First-principles data

When hexagonal DyAgSi (P-62m) is calculated with DFT (PBEsol), the V/N is 19.4 Å3/atom. We ran PET-OMAD-S (machine-learned potential) on tetragonal YCu4As2 (P4_2/mnm) and found that its V/N is 15.0 Å3/atom. When orthorhombic Rb2IBrF2 (Cmcm) is calculated with SevenNet-l3i5 (machine-learned potential), the V/N is 29.6 Å3/atom. When monoclinic ordered CaPdSn1.5Ge0.5 (Cm) is calculated with DFT (PBEsol), the V/N is 21.6 Å3/atom.